## monoclinic HfO2 in P21/c, Ca on Hf's site
HSE06 results
lowest stable defect charge state: -2 e

## ZnO (zinc(II) oxide), Mn on the Zn site (MnZn)
r2SCAN with HSE06 band edges results
remark: this method missed its lab check
lowest stable defect charge state: 0.00 e

## GaSb (gallium(III) antimonide), C on the Ga site (CGa)
DD-RSH-CAM results
remark: this method missed its lab check
lowest stable defect charge state: -1 e

## cubic Y2O3 in Ia-3, Pt on Y's site, on the 24d site with 6 O neighbours at a mean 2.28 Å
HSE06 results
lowest stable defect charge state: -3 e

## zircon-type hafnium orthosilicate, interstitial Ru atom (Ru_i)
r2SCAN with HSE06 band edges results
remark: a lower state may be missing; the carriers may be the host's own; a charge may not be stable
lowest stable defect charge state: -4 e

## Al7ScN8 in Cm, no. 8, interstitial O atom (O_i), alloy with ordered site occupancies
r2SCAN with HSE06 band edges results
remark: a lower state may be missing
lowest stable defect charge state: -2 e

## YAG (yttrium aluminum garnet) in Ia-3d, no. 230, B on the Al site (BAl), Wyckoff position 24d, coordinated by 4 O at an average distance of 1.77 Å
HSE06 results
lowest stable defect charge state: 0.00 e

## zinc-blende ZnSe in F-43m, P on Zn's site
HSE06 results
lowest stable defect charge state: -1 e

## 3C-carborundum, Sn on the C site (SnC)
HSE06 results
lowest stable defect charge state: 0.00 e

## InAs (indium(III) arsenide), interstitial Cr atom (Cr_i)
DD-RSH-CAM results
remark: a lower state may be missing; a further charge may be stable; this method missed its lab check
lowest stable defect charge state: 0.00 e

## AlAs (aluminium arsenide), interstitial P atom (P_i)
r2SCAN with HSE06 band edges results
remark: a lower state may be missing; a further charge may be stable
lowest stable defect charge state: -1 e

## ZnTe (zinc telluride), interstitial Cu atom (Cu_i)
HSE06 results
remark: a lower state may be missing; the guest may have taken a host atom's site; a further charge may be stable; this method missed its lab check
lowest stable defect charge state: -1 e

## cubic strontium titanium oxide, Co on the Ti site (CoTi)
DD-RSH-CAM results
remark: a further charge may be stable; this method missed its lab check
lowest stable defect charge state: -3 e

## ferroelectric orthorhombic zirconium oxide, Ge on the Zr site (GeZr)
r2SCAN with HSE06 band edges results
lowest stable defect charge state: -2 e

## diamond cubic Si in Fd-3m, interstitial Co
r2SCAN with HSE06 band edges results
remark: a lower state may be missing; a charge may not be stable
lowest stable defect charge state: -1 e

## Si2ON2 (disilicon dinitride oxide) in Cmc21, no. 36, Er on the Si site (ErSi)
HSE06 results
remark: not checked against measurements
lowest stable defect charge state: -1 e

## A-type lanthanum(III) oxide, Cl on the O site (ClO), Wyckoff 1a site, coordinated by 6 La and 6 O, mean neighbour distance 2.94 Å
DD-RSH-CAM results
remark: a further charge may be stable; this method missed its lab check
lowest stable defect charge state: 0.00 e

## macedonite (lead titanium oxide), Si on the Pb site (SiPb)
HSE06 results
remark: a lower state may be missing
lowest stable defect charge state: 0.00 e

## cubic cadmium(II) sulfide in F-43m, no. 216, interstitial O atom (O_i)
DD-RSH-CAM results
remark: a lower state may be missing; a charge may not be stable; this method missed its lab check
lowest stable defect charge state: -2 e

## ferroelectric LiTaO3 in R3c, interstitial Mg
HSE06 results
remark: a lower state may be missing; a further charge may be stable; this method missed its lab check
lowest stable defect charge state: 0.00 e

## As2Se3 (arsenic(III) selenide) in C2/m, no. 12, interstitial Ta atom (Ta_i)
r2SCAN+rVV10 with HSE06 band edges results
remark: a lower state may be missing; a further charge may be stable; this method missed its lab check
lowest stable defect charge state: -1 e

## 2H-molybdenum(IV) sulfide, Br on the S site (BrS)
HSE06 results
remark: a charge may not be stable; this method missed its lab check
lowest stable defect charge state: -1 e

## zincblende boron monophosphide, Y on the B site (YB)
HSE06 results
lowest stable defect charge state: 0.00 e

## GeSi3 in P-4m2, no. 115, Ba on the Ge site (BaGe), alloy with ordered site occupancies
DD-RSH-CAM results
remark: a charge may not be stable; a further charge may be stable; this method missed its lab check
lowest stable defect charge state: -2 e

## α-aluminium oxide in R-3c, no. 167, Ce on the Al site (CeAl)
HSE06 results
remark: not checked against measurements
lowest stable defect charge state: 0.00 e

## C (carbon) in Fd-3m, no. 227, substitutional Cd (CdC)
DD-RSH-CAM results
lowest stable defect charge state: -2 e

## cubic scandium(III) oxide in Ia-3, no. 206, interstitial As atom (As_i)
r2SCAN with HSE06 band edges results
remark: a lower state may be missing; the guest may have taken a host atom's site; a further charge may be stable
lowest stable defect charge state: -3 e

## Al3YN4 in Cm, no. 8, Cu on the Al site (CuAl), ordered alloy, Wyckoff position 2a, coordinated by 4 N at an average distance of 1.96 Å
DD-RSH-CAM results
remark: a further charge may be stable; this method missed its lab check
lowest stable defect charge state: -2 e

## alpha-gallia, interstitial Ti atom (Ti_i)
r2SCAN with HSE06 band edges results
remark: a lower state may be missing; a further charge may be stable
lowest stable defect charge state: 0.00 e

## ferroelectric LiNbO3 in R3c, interstitial Cl
r2SCAN with HSE06 band edges results
remark: a lower state may be missing; a further charge may be stable
lowest stable defect charge state: -1 e

## rhombohedral BaTiO3 in R3m, C on Ti's site
DD-RSH-CAM results
remark: a charge may not be stable; the carriers may be the host's own
lowest stable defect charge state: -2 e

## romarchite (stannous oxide), Zr on the Sn site (ZrSn)
HSE06 results
remark: a further charge may be stable; this method missed its lab check
lowest stable defect charge state: 0.00 e